Calculated properties

Sc9Mg3O2 (No. 164); DFT-r2SCAN; bulk modulus: 72 GPa